HfZr2Se6 (P-31c) by r2SCAN+D3(BJ) -> E_f -1.6 eV atom⁻¹
ZnLi3Ir8Ge4 (#139) by DFT-PBEsol -> density of states within about 0.4 eV of the Fermi energy 0.238 states/eV per atom
ScNiO3 (R-3c) by DFT-r2SCAN -> mean atomic volume 10 Å³/atom
Pb7S5Se2 (#166) by PET-OMat-S (machine-learned potential) -> E_f -0.6 eV atom⁻¹